Relaxed structures from a DFT study of Ir on Si's site at the perfect 60° dislocation in Si (Fd-3m)

They can include metastable forms and reference structures, such as a clean host or a free molecule. Learned potentials proposed many of the starting structures, and made any amorphous part.

The defect in the dipole's cell (IrSi575, net moment 1 μB), relaxed in r2SCAN:
576
Lattice="18.2425 -18.9558 -1.0481 21.6862 18.9558 0.6063 0 0 15.3992" pbc="T T T"
Si 23.808 -0.399 -0.162
Si 25.943 0.447 -0.152
Si 17.627 -2.763 -0.057
Si 19.82 -16.203 0.004
Si 22.107 -15.404 0.019
Si 15.477 -3.6 0.008
Si 22.108 -3.557 -0.027
Si 24.317 -2.734 -0.004
Si 15.472 -15.434 0.058
Si 15.633 -13.083 0.127
Si 22.274 -13.035 0.069
Si 17.84 -12.252 0.084
Si 24.548 -12.27 0.112
Si 17.89 -9.892 0.104
Si 24.595 -9.875 0.111
Si 20.101 -9.086 0.082
Si 13.497 -6.837 0.143
Si 20.05 -6.722 0.052
Si 26.843 -6.645 0.127
Si 15.639 -5.954 0.086
Si 22.261 -5.923 0.053
Si 11.298 -3.183 0.142
Si 13.534 -9.156 0.169
Si 26.851 -9.072 0.171
Si 29.096 -5.754 0.192
Si 29.097 -3.298 0.151
Si 11.333 -9.888 0.335
Si 10.893 -0.934 0.331
Si 31.534 -2.628 0.351
Si 32.201 -0.312 0.433
Si 9.126 -6.15 0.476
Si 38.789 -0.427 0.506
Si 34.483 0.402 0.506
Si 6.913 -6.796 0.596
Si 9.143 -3.864 0.584
Si 34.934 2.737 0.717
Si 4.99 -2.75 0.752
Si 30.698 3.858 0.806
Si 33.013 6.761 0.871
Si 5.434 -0.414 0.966
Si 7.71 0.307 1.037
Si 1.141 0.41 0.969
Si 30.793 6.135 0.989
Si 8.402 2.617 1.133
Si 28.596 9.851 1.127
Si 29.043 0.891 1.289
Si 10.844 3.289 1.344
Si 10.843 5.743 1.299
Si 26.451 6.77 1.304
Si 13.088 9.061 1.319
Si 26.406 9.099 1.289
Si 24.304 13.062 1.346
Si 28.576 3.112 1.446
Si 17.679 5.911 1.439
Si 24.298 5.929 1.408
Si 13.096 6.634 1.365
Si 19.891 6.707 1.438
Si 19.838 9.07 1.404
Si 15.344 9.862 1.377
Si 22.049 9.874 1.378
Si 22.097 12.233 1.395
Si 15.389 12.258 1.373
Si 17.664 13.02 1.413
Si 24.458 15.414 1.415
Si 15.627 2.724 1.502
Si 17.836 3.545 1.523
Si 24.482 3.581 1.487
Si 17.829 15.389 1.459
Si 20.115 16.186 1.472
Si 22.326 2.748 1.553
Si 13.976 -0.459 1.677
Si 20.534 -0.413 1.74
Si 16.115 0.387 1.669
Si 27.156 -0.321 1.783
Si 22.709 0.405 1.754
Si 18.754 -15.402 1.94
Si 18.756 -3.569 1.884
Si 14.376 -2.81 1.927
Si 20.94 -2.761 1.876
Si 16.515 -16.239 1.959
Si 18.928 -13.042 1.997
Si 21.167 -12.24 1.995
Si 21.219 -9.872 2.006
Si 16.793 -9.1 2.033
Si 23.457 -9.082 2.025
Si 16.737 -6.746 2.011
Si 23.418 -6.703 1.99
Si 18.921 -5.93 1.969
Si 25.652 -5.887 2.03
Si 12.364 -3.909 2.046
Si 25.54 -3.503 1.954
Si 27.783 -2.622 2.017
Si 14.574 -12.263 2.06
Si 14.608 -9.927 2.09
Si 27.975 -9.921 2.115
Si 30.229 -6.618 2.141
Si 12.434 -6.192 2.12
Si 32.518 -5.879 2.246
Si 10.233 -9.166 2.299
Si 32.639 -3.491 2.281
Si 34.985 -2.762 2.345
Si 31.193 0.696 2.29
Si 10.228 -6.866 2.363
Si 35.488 -0.429 2.426
Si 37.762 0.379 2.448
Si 5.865 -5.97 2.544
Si 8.125 -2.956 2.544
Si 5.938 -3.643 2.644
Si 33.913 3.623 2.642
Si 31.69 2.956 2.697
Si 10.846 -0.9 2.776
Si 34.052 5.947 2.765
Si 2.188 -0.401 2.893
Si 4.477 0.403 2.934
Si 8.567 -0.673 2.957
Si 4.955 2.74 2.991
Si 29.705 6.827 2.969
Si 29.694 9.129 3.03
Si 7.301 3.463 3.059
Si 7.421 5.855 3.094
Si 27.535 6.062 3.247
Si 9.71 6.599 3.201
Si 11.963 9.903 3.226
Si 25.316 9.916 3.211
Si 12.152 2.623 3.326
Si 14.288 5.876 3.311
Si 23.191 6.726 3.327
Si 16.483 9.071 3.312
Si 23.138 9.079 3.297
Si 18.722 9.858 3.328
Si 18.773 12.226 3.335
Si 25.348 12.246 3.251
Si 21.014 13.026 3.33
Si 25.54 2.792 3.449
Si 14.399 3.493 3.39
Si 27.61 3.747 3.437
Si 21.008 5.915 3.371
Si 16.522 6.691 3.351
Si 21.189 15.387 3.386
Si 23.433 16.217 3.367
Si 12.69 0.303 3.505
Si 18.998 2.748 3.471
Si 21.182 3.557 3.456
Si 17.221 -0.424 3.638
Si 19.383 0.4 3.635
Si 23.917 -0.393 3.701
Si 26.082 0.483 3.711
Si 22.107 -3.556 3.823
Si 17.635 -2.768 3.8
Si 24.322 -2.741 3.849
Si 19.825 -16.202 3.851
Si 15.45 -15.432 3.882
Si 22.106 -15.398 3.866
Si 22.272 -13.031 3.918
Si 17.84 -12.254 3.93
Si 20.1 -9.087 3.929
Si 20.049 -6.722 3.899
Si 15.64 -5.958 3.941
Si 22.262 -5.924 3.901
Si 15.489 -3.603 3.853
Si 11.222 -3 3.856
Si 15.629 -13.079 3.963
Si 24.546 -12.268 3.959
Si 17.888 -9.893 3.951
Si 24.593 -9.875 3.959
Si 13.542 -9.184 4.049
Si 26.849 -9.077 4.02
Si 13.512 -6.874 4.047
Si 26.838 -6.652 3.977
Si 29.09 -5.765 4.04
Si 29.079 -3.317 3.994
Si 11.336 -9.906 4.191
Si 31.505 -2.646 4.191
Si 32.076 -0.315 4.223
Si 9.136 -6.098 4.316
Si 34.409 0.407 4.325
Si 6.922 -6.756 4.441
Si 9.136 -3.8 4.41
Si 38.801 -0.434 4.358
Si 34.898 2.739 4.531
Si 5.015 -2.752 4.617
Si 30.791 3.783 4.739
Si 33.011 6.742 4.727
Si 1.131 0.413 4.813
Si 5.533 -0.426 4.856
Si 30.797 6.082 4.85
Si 7.879 0.287 4.975
Si 8.434 2.623 4.994
Si 28.597 9.892 4.978
Si 26.418 6.869 5.137
Si 26.39 9.176 5.129
Si 10.86 3.297 5.204
Si 10.849 5.747 5.154
Si 13.1 6.636 5.217
Si 13.09 9.061 5.171
Si 15.346 9.859 5.229
Si 22.05 9.877 5.229
Si 22.098 12.237 5.247
Si 15.393 12.252 5.225
Si 24.31 13.057 5.202
Si 15.615 2.725 5.35
Si 28.722 2.977 5.341
Si 17.675 5.909 5.292
Si 24.294 5.943 5.25
Si 19.887 6.706 5.292
Si 19.837 9.071 5.256
Si 17.667 13.014 5.263
Si 17.834 15.379 5.309
Si 24.473 15.413 5.276
Si 20.117 16.181 5.321
Si 22.292 2.753 5.403
Si 17.83 3.541 5.375
Si 24.436 3.587 5.357
Si 13.844 -0.503 5.501
Si 16.01 0.376 5.505
Si 20.548 -0.415 5.57
Si 22.71 0.41 5.569
Si 18.761 -3.572 5.738
Si 20.943 -2.762 5.727
Si 27.241 -0.323 5.698
Si 16.508 -16.235 5.787
Si 18.751 -15.404 5.781
Si 18.926 -13.044 5.846
Si 21.166 -12.242 5.845
Si 23.415 -6.706 5.841
Si 18.93 -5.931 5.82
Si 12.293 -3.738 5.81
Si 25.538 -3.509 5.807
Si 14.38 -2.812 5.765
Si 14.595 -12.276 5.914
Si 21.216 -9.874 5.856
Si 16.802 -9.097 5.884
Si 23.455 -9.086 5.875
Si 16.747 -6.742 5.862
Si 12.388 -6.064 5.936
Si 25.65 -5.892 5.882
Si 27.785 -2.641 5.871
Si 14.63 -9.95 5.95
Si 27.975 -9.917 5.966
Si 30.228 -6.614 5.992
Si 10.24 -9.144 6.14
Si 32.518 -5.875 6.092
Si 32.639 -3.486 6.123
Si 10.222 -6.842 6.202
Si 34.986 -2.76 6.186
Si 35.467 -0.424 6.243
Si 31.37 0.652 6.225
Si 37.752 0.382 6.28
Si 5.882 -5.958 6.404
Si 8.187 -2.951 6.419
Si 29.091 0.876 6.412
Si 5.982 -3.629 6.51
Si 34.003 3.624 6.515
Si 31.816 2.938 6.597
Si 34.074 5.95 6.618
Si 2.164 -0.4 6.727
Si 4.435 0.413 6.745
Si 4.95 2.745 6.834
Si 29.709 6.853 6.803
Si 8.769 -0.727 6.916
Si 7.299 3.477 6.901
Si 7.419 5.864 6.94
Si 29.701 9.152 6.868
Si 9.709 6.604 7.05
Si 27.566 3.904 7.117
Si 27.503 6.185 7.056
Si 23.141 9.085 7.149
Si 11.963 9.906 7.077
Si 25.321 9.921 7.085
Si 25.36 12.254 7.114
Si 12.156 2.593 7.186
Si 14.399 3.484 7.247
Si 14.285 5.87 7.165
Si 21.014 5.916 7.223
Si 16.52 6.687 7.204
Si 23.198 6.732 7.179
Si 16.481 9.068 7.165
Si 18.72 9.856 7.181
Si 18.771 12.224 7.189
Si 21.01 13.024 7.182
Si 21.18 15.384 7.237
Si 23.419 16.215 7.213
Si 18.995 2.748 7.325
Si 25.561 2.796 7.275
Si 21.176 3.556 7.318
Si 12.754 0.278 7.43
Si 17.221 -0.419 7.454
Si 23.824 -0.399 7.534
Si 19.397 0.4 7.466
Si 25.963 0.446 7.53
Si 17.628 -2.761 7.643
Si 19.816 -16.204 7.701
Si 15.503 -15.434 7.743
Si 22.104 -15.405 7.718
Si 15.479 -3.597 7.708
Si 22.107 -3.559 7.673
Si 24.315 -2.737 7.696
Si 15.641 -13.082 7.823
Si 22.273 -13.036 7.769
Si 17.846 -12.25 7.782
Si 24.547 -12.272 7.812
Si 17.892 -9.891 7.803
Si 24.594 -9.876 7.811
Si 20.102 -9.085 7.781
Si 13.501 -6.832 7.842
Si 20.05 -6.722 7.752
Si 26.842 -6.648 7.828
Si 15.643 -5.95 7.786
Si 22.261 -5.924 7.753
Si 29.094 -3.302 7.85
Si 11.299 -3.179 7.842
Si 13.543 -9.149 7.869
Si 26.85 -9.074 7.872
Si 29.095 -5.757 7.893
Si 11.343 -9.878 8.035
Si 31.537 -2.639 8.047
Si 10.893 -0.931 8.032
Si 32.231 -0.334 8.14
Si 9.129 -6.142 8.178
Si 38.786 -0.426 8.212
Si 34.506 0.393 8.208
Si 6.914 -6.784 8.299
Si 9.144 -3.857 8.285
Si 34.98 2.726 8.39
Si 4.99 -2.75 8.454
Si 30.805 3.853 8.551
Si 33.031 6.773 8.567
Si 5.433 -0.414 8.667
Si 7.708 0.307 8.738
Si 1.139 0.408 8.672
Si 30.816 6.136 8.685
Si 8.4 2.617 8.834
Si 28.598 9.867 8.834
Si 29.049 0.923 8.854
Si 28.653 3.174 8.992
Si 10.844 3.289 9.045
Si 10.842 5.743 9
Si 26.431 6.837 9.028
Si 13.088 9.061 9.021
Si 26.394 9.149 9.002
Si 17.681 5.912 9.142
Si 24.297 5.939 9.104
Si 13.095 6.634 9.066
Si 19.893 6.707 9.143
Si 19.839 9.071 9.107
Si 15.344 9.863 9.08
Si 22.05 9.875 9.082
Si 22.096 12.234 9.097
Si 15.389 12.259 9.077
Si 17.664 13.021 9.115
Si 24.305 13.059 9.055
Si 24.458 15.412 9.12
Si 15.63 2.726 9.207
Si 17.841 3.547 9.232
Si 24.46 3.586 9.195
Si 17.828 15.39 9.163
Si 20.114 16.187 9.174
Si 22.312 2.751 9.257
Si 13.977 -0.458 9.378
Si 20.543 -0.411 9.438
Si 16.116 0.388 9.37
Si 27.19 -0.281 9.48
Si 22.72 0.409 9.451
Si 18.755 -15.401 9.641
Si 18.759 -3.567 9.585
Si 14.378 -2.808 9.628
Si 20.943 -2.759 9.577
Si 16.518 -16.239 9.661
Si 18.928 -13.04 9.698
Si 21.168 -12.238 9.695
Si 21.22 -9.87 9.706
Si 16.799 -9.096 9.734
Si 23.458 -9.079 9.725
Si 16.74 -6.743 9.712
Si 23.422 -6.698 9.69
Si 18.924 -5.927 9.67
Si 25.656 -5.878 9.729
Si 12.365 -3.907 9.746
Si 25.547 -3.492 9.653
Si 27.787 -2.598 9.712
Si 14.584 -12.259 9.757
Si 14.615 -9.923 9.79
Si 27.974 -9.92 9.816
Si 30.227 -6.614 9.844
Si 12.437 -6.189 9.82
Si 10.239 -9.161 9.998
Si 32.517 -5.874 9.95
Si 32.633 -3.485 9.988
Si 34.981 -2.759 10.048
Si 31.175 0.712 9.953
Si 10.231 -6.862 10.062
Si 35.478 -0.426 10.145
Si 5.865 -5.968 10.25
Si 8.124 -2.955 10.246
Si 37.755 0.381 10.157
Si 5.938 -3.641 10.346
Si 34.014 3.619 10.326
Si 31.828 2.928 10.367
Si 10.845 -0.9 10.478
Si 34.067 5.947 10.458
Si 2.186 -0.4 10.596
Si 4.476 0.403 10.635
Si 8.567 -0.673 10.659
Si 4.95 2.741 10.692
Si 29.723 6.83 10.662
Si 29.701 9.132 10.728
Si 7.298 3.464 10.76
Si 7.42 5.856 10.794
Si 27.546 6.089 10.932
Si 9.709 6.599 10.901
Si 11.962 9.905 10.927
Si 25.319 9.912 10.943
Si 12.152 2.623 11.026
Si 27.617 3.775 10.972
Si 14.288 5.876 11.012
Si 23.199 6.725 11.032
Si 16.483 9.071 11.014
Si 23.14 9.078 11.001
Si 18.722 9.858 11.031
Si 18.773 12.227 11.037
Si 25.349 12.244 10.966
Si 21.014 13.027 11.032
Si 25.559 2.807 11.142
Si 14.399 3.493 11.092
Si 21.016 5.914 11.075
Si 16.523 6.691 11.053
Si 21.188 15.388 11.088
Si 23.432 16.217 11.071
Si 12.689 0.303 11.206
Si 19.015 2.75 11.181
Si 21.205 3.558 11.177
Si 17.225 -0.423 11.337
Si 19.389 0.401 11.334
Si 23.936 -0.38 11.399
Si 26.102 0.506 11.411
Si 22.115 -3.548 11.523
Si 17.637 -2.766 11.5
Si 24.331 -2.729 11.548
Si 19.819 -16.199 11.556
Si 15.463 -15.433 11.595
Si 22.103 -15.396 11.569
Si 22.272 -13.029 11.619
Si 17.84 -12.253 11.632
Si 20.103 -9.084 11.63
Si 20.053 -6.718 11.599
Si 15.641 -5.958 11.641
Si 22.266 -5.917 11.602
Si 15.49 -3.603 11.553
Si 11.221 -3.002 11.556
Si 15.629 -13.078 11.666
Si 24.545 -12.266 11.66
Si 17.89 -9.891 11.652
Si 24.594 -9.872 11.659
Si 13.544 -9.184 11.749
Si 26.849 -9.072 11.721
Si 13.513 -6.874 11.747
Si 26.839 -6.645 11.677
Si 29.087 -5.754 11.74
Si 29.078 -3.299 11.695
Si 11.338 -9.908 11.889
Si 31.494 -2.623 11.894
Si 32.005 -0.273 11.934
Si 9.136 -6.103 12.016
Si 34.37 0.416 12.034
Si 6.922 -6.763 12.142
Si 9.136 -3.803 12.11
Si 38.799 -0.432 12.064
Si 34.918 2.737 12.249
Si 5.015 -2.752 12.319
Si 30.91 3.772 12.355
Si 33.017 6.74 12.419
Si 1.129 0.416 12.515
Si 30.805 6.07 12.542
Si 5.534 -0.426 12.557
Si 7.879 0.286 12.675
Si 8.433 2.623 12.694
Si 28.6 9.883 12.678
Si 28.812 3.03 12.797
Si 26.41 9.129 12.846
Si 10.858 3.297 12.903
Si 10.848 5.747 12.854
Si 13.099 6.636 12.916
Si 26.459 6.805 12.88
Si 13.089 9.062 12.871
Si 15.345 9.861 12.93
Si 22.051 9.874 12.932
Si 22.098 12.235 12.948
Si 15.391 12.254 12.927
Si 24.309 13.058 12.91
Si 15.617 2.723 13.05
Si 17.677 5.907 12.992
Si 24.31 5.94 12.952
Si 19.89 6.704 12.993
Si 19.838 9.069 12.957
Si 17.665 13.016 12.965
Si 17.831 15.382 13.012
Si 24.473 15.413 12.98
Si 20.114 16.183 13.022
Si 22.354 2.76 13.121
Si 17.834 3.539 13.076
Si 24.52 3.598 13.09
Si 13.844 -0.506 13.2
Si 16.011 0.374 13.204
Si 20.556 -0.409 13.268
Si 22.72 0.413 13.266
Si 18.764 -3.57 13.437
Si 20.947 -2.757 13.426
Si 27.245 -0.269 13.424
Si 16.502 -16.234 13.506
Si 18.747 -15.403 13.49
Si 18.925 -13.042 13.548
Si 21.166 -12.239 13.546
Si 23.423 -6.695 13.541
Si 18.931 -5.929 13.52
Si 12.289 -3.746 13.51
Si 25.555 -3.483 13.507
Si 14.376 -2.817 13.465
Si 14.592 -12.274 13.616
Si 21.219 -9.869 13.557
Si 16.802 -9.096 13.585
Si 23.459 -9.078 13.576
Si 16.748 -6.741 13.562
Si 12.381 -6.074 13.636
Si 25.658 -5.873 13.582
Si 27.803 -2.593 13.577
Si 14.63 -9.949 13.651
Si 27.975 -9.915 13.665
Si 30.228 -6.61 13.69
Si 10.228 -9.167 13.837
Si 32.516 -5.866 13.791
Si 32.633 -3.473 13.822
Si 10.215 -6.86 13.9
Si 34.981 -2.753 13.887
Si 35.45 -0.415 13.943
Si 31.29 0.71 13.948
Si 37.742 0.385 13.982
Si 5.882 -5.963 14.103
Si 8.186 -2.954 14.118
Si 5.983 -3.633 14.21
Si 29.002 1.048 14.205
Si 33.995 3.633 14.222
Si 31.803 2.966 14.302
Si 34.069 5.956 14.32
Si 2.166 -0.397 14.425
Si 4.437 0.414 14.445
Si 4.951 2.746 14.534
Si 29.678 6.798 14.494
Si 8.769 -0.73 14.615
Si 7.299 3.478 14.6
Si 7.419 5.866 14.639
Si 29.687 9.113 14.563
Si 9.709 6.606 14.749
Ir 27.816 3.668 14.76
Si 27.519 5.938 14.775
Si 23.145 9.078 14.849
Si 11.963 9.909 14.775
Si 25.33 9.901 14.785
Si 25.364 12.239 14.813
Si 12.155 2.591 14.884
Si 14.396 3.482 14.943
Si 14.284 5.868 14.863
Si 21.02 5.913 14.922
Si 16.519 6.686 14.902
Si 23.205 6.724 14.879
Si 16.481 9.066 14.863
Si 18.719 9.855 14.879
Si 18.77 12.223 14.887
Si 21.009 13.023 14.881
Si 21.18 15.384 14.935
Si 23.418 16.22 14.912
Si 19.006 2.747 15.021
Si 25.714 2.835 15.017
Si 21.193 3.553 15.015
Si 12.753 0.276 15.128
Si 17.221 -0.42 15.152
Si 19.398 0.399 15.163
